Calculations on orthorhombic InHf3P [#63] with r²SCAN yield a density ρ of 10.92 g cm⁻³, a mean nearest-neighbor separation of 2.590 Å, a lattice constant a of 3.590 Å, a b lattice parameter of 11.86 Å, a lattice constant c of 9.735 Å and an average bond length from In to its 8 closest atoms of 3.032 Å.

Calculations on triclinic PbSnSi8Ge8C2 [#1] with PBEsol yield a density ρ of 4.806 g cm⁻³, a mean nearest-neighbor separation of 2.236 Å, a lattice constant a of 6.626 Å, a b lattice parameter of 6.637 Å, a lattice constant c of 10.22 Å and a mean shortest distance from Sn to any other atom of 2.223 Å.

Calculations on monoclinic Al5InSe5S [#8] with r2SCAN+D3(BJ) yield a density ρ of 3.739 g cm⁻³, a mean nearest-neighbor separation of 2.414 Å, a lattice constant a of 16.53 Å, a b lattice parameter of 3.757 Å, a lattice constant c of 11.95 Å and a β (conventional cell) of 126.0 deg.

With PBEsol, we obtain for monoclinic ordered BaSn0.25Si0.5Ge2.25 [#8] a density ρ of 6.031 g cm⁻³, a mean nearest-neighbor separation of 2.745 Å, a lattice constant a of 10.84 Å, a b lattice parameter of 10.95 Å, a lattice constant c of 8.367 Å and a β (conventional cell) of 130.2 deg.

Calculations on Sr2Ag4Te3S [Amm2] with HSE06 yield a density ρ of 6.396 g cm⁻³, a mean nearest-neighbor separation of 2.904 Å, a b lattice parameter of 5.875 Å, a lattice constant c of 14.73 Å, an average bond length from Te to its 4 closest atoms of 2.903 Å and an average bond length from S to its 4 closest atoms of 2.711 Å.

Calculations on orthorhombic Nb2TaSi6 [#21] with r²SCAN yield a density ρ of 6.808 g cm⁻³, a mean nearest-neighbor separation of 2.572 Å, a lattice constant a of 4.790 Å, a b lattice parameter of 8.296 Å, a lattice constant c of 6.571 Å and an average bond length from Si to its 10 closest atoms of 2.693 Å.

With PBEsol, we obtain for monoclinic Ga3AgPtPd3La2 [#8] a density ρ of 9.569 g cm⁻³, a mean nearest-neighbor separation of 2.657 Å, a β (conventional cell) of 109.7 deg, an average bond length from Pd to its 4 closest atoms of 2.579 Å and an average bond length from Pt to its 4 closest atoms of 2.582 Å.

With HSE06, we obtain for monoclinic ordered Mg0.5Zn0.5Ge2O5 [#5] a density ρ of 4.981 g cm⁻³, a mean nearest-neighbor separation of 1.793 Å, a lattice constant a of 7.201 Å, a b lattice parameter of 8.149 Å, a lattice constant c of 7.011 Å and a β (conventional cell) of 118.9 deg.